According to vdW-DF-cx, InGaAlSb₃ (space group Cm) (remark: doubtful: the gap is so narrow that the bands may be inverted) has an electron effective mass of 0.02 electron masses.